DFT results

tetragonal Pt-Ag-Zn compound Pt5AgZn4 (#123) / r²SCAN / modulus of elasticity in shear 63.1 GPa / modulus of elasticity 170 GPa / transverse contraction ratio 0.35 / density 15.4 g/cc / bulk modulus under hydrostatic loading 190 GPa / A_U 1.0
Ba2Pd (P63mc) / r2SCAN+rVV10 / ε′(633 nm) -0.98 / imaginary relative permittivity (2nk) at 633 nm 10
monoclinic Cs2Ba2USe6 (cesium barium uranium selenide) (#12) / r2SCAN+rVV10 / U–Se nearest-neighbor distance 2.70 Å / Ba–Se nearest-neighbor distance 3.23 Å / Cs–Se nearest-neighbor distance 3.59 Å
orthorhombic Ag2SnTe3 (silver tin telluride) (#43) / HSE / computed direct band gap 0.30 eV / computed E_g^SOC 0.12 eV / computed lowest direct bandgap including spin-orbit interaction 0.12 eV; vs expt.: Ag2SnTe3 (phase not stated): band gap 0.08 eV (electrical)
monoclinic Zr3Te (zirconium telluride) (#11) / r²SCAN / ε′(633 nm) 3.1 / imaginary relative permittivity (2nk) at 633 nm 21
Y5Ge3C (P63/mcm) / r²SCAN / bare intraband plasma frequency ħω_p 1.90 eV / minimum unscreened ħω_p over polarizations 1.09 eV / lowest plasmon energy ħω_pl 14.92 eV / solar absorptance α_s (opaque) 54 % / daylight transmittance of a 10 nm film 29 % / hyperbolic window width 0.00 eV
monoclinic O6SbScSr2 (#12) / r²SCAN / m_h* (∥ b) 1.3 m₀ / hole effective mass along the c axis 1.5 m₀ / m_h* normal to the bc plane 9.5 m₀
tetragonal V2Pd9Sb (vanadium palladium antimonide) (#123) / r²SCAN / modulus of elasticity in shear 70.3 GPa / modulus of elasticity 186 GPa / transverse contraction ratio 0.32 / density 10.8 g/cc / bulk modulus under hydrostatic loading 172 GPa / A_U 0.34
monoclinic Mg-Ag-Au compound Mg8Ag2Au (#12) / r²SCAN / average Mg Bader charge 1.40 e / average Ag Bader charge -3.62 e / average Au Bader charge -3.99 e
tetragonal Al2Ca2O7Si (#113) / r²SCAN / Pugh's ductility index (B/G) 1.93 / compressional wave velocity 7.88 km/s / v_t 4.36 km/s / Debye sound velocity v_D 4.86 km/s / T_D 626 K / minimum phonon thermal conductivity 1.7 W/(m K)
Sr6IrAu (C2/m) / r2SCAN+rVV10 / absorption cross section per particle volume (C_abs/V) for a small sphere immersed in water, 400 to 700 nm 45 μm²/μm³ / absorption cross section per particle volume (C_abs/V) for a small sphere immersed in water, 700 to 1350 nm 8.5 μm²/μm³
tetragonal Ba2Au2Al6Si3 (barium gold aluminum silicide) (#107) / r²SCAN / optical reflectivity R at 450 nm 56 % / optical reflectivity R at 550 nm 53 % / optical reflectivity R at 633 nm 52 % / optical reflectivity R at 650 nm 52 %
tetragonal O4SeSr (#88) / r²SCAN / elastic constant C11 133 GPa / elastic constant C12 61.6 GPa / elastic constant C13 49.9 GPa / elastic constant C33 111 GPa / elastic constant C44 38.3 GPa / elastic constant C66 40.2 GPa
tetragonal Au2SiTe4 (#121) / r2SCAN+rVV10 / average interband contribution to Im(ε) in the 800–2500 nm range 18
rhombohedral ScZrN2 (scandium zirconium nitride) (#166) / r²SCAN / daylight transmittance of a 10 nm film 90 % / hyperbolic window width 0.00 eV / average interband contribution to Im(ε) in the 800–2500 nm range 1.5
hexagonal Sc-Ir-Ga-Al compound Sc3IrGa2Al3 (#189) / r²SCAN / V/N 17.6 Å³ per atom